First-principles data

Q: What does DFT-r2SCAN give for Ta4AsP3 (#8)?
A: The theoretical energy band gap is 0.0 eV.

Task: estimate the LDA+SOC result for CdI2-type platinum diselenide.
Answer: electronic density of states near the Fermi level (within about 0.2 eV) 0.253 states/eV per atom and mean magnitude of the group velocity on the Fermi surface 4.732 10⁵ m/s

Task: estimate the PET-MAD-S 1.6 (machine-learned potential) result for NbSiC2 (11-20) (#160) (4.8 Å film).
Answer: surface energy 2.1 J/m^2

Task: estimate the DFT-PBEsol result for neutral interstitial C in CSi3 (#115) (32-atom cell).
Answer: largest host-atom relaxation distance 0.677 Å

Task: estimate the MACE-MPA-0+D3(BJ) (machine-learned potential) result for a Si atom occupying a P lattice site (next to 1 Al and 3 Ga) in AlInGa4P4As2 (#8) (1 in 12).
Answer: substitution energy E_sub 1.3 eV

Task: estimate the DFT-PBE result for the (010) surface of lautite (CuAsS) (#62) (7.5 Å film).
Answer: electronic density of states near the Fermi level (within about 0.2 eV) 0.303 states/eV per atom

Task: estimate the DFT-PBEsol result for a neutral Te vacancy (site 1 of 4) in MgZn2Te3 (P-4m2) (24-atom cell, from the pure elements).
Answer: E_form 2.9 eV

Q: What does PBEsol+D3(BJ) give for the (0001) surface of beta-Si3N4 (P63/m) (4.4 Å film)?
A: The valence band maximum below the vacuum level is 5.9 eV.

Task: estimate the DFT-PBEsol result for In2SnSiO7 (Cm).
Answer: mean atomic volume 13 A^3/atom

Q: What does LAK give for an Al atom occupying a Ni lattice site (site 2 of 5) in Fe3CoNi8 (#47) (12.5% Al) (remark: doubtful)?
A: The net μ_spin per cell is 15.4 μB.

Task: estimate the r2SCAN+rVV10 result for PtNiCuAl3 (#160).
Answer: electronic density of states near the Fermi level (within about 0.4 eV) 0.474 states/eV per atom

Q: What does DFT-PBE give for GaAlS3 (100) (#12) (15.1 Å film)?
A: The valence band maximum below the vacuum level is 6.2 eV.